Simulation summary

monoclinic LiInTe₂O₈ in #15, ion: Mn4+ | r2SCAN+U, scaled to measurement | energy of Mn⁴⁺'s ²E line from r2SCAN+U 1.82 eV
tetragonal GaZrTaO₆ in #102, ion: Mn4+ | r2SCAN+U, scaled to measurement | energy of Mn⁴⁺'s ²E line from r2SCAN+U 1.86 eV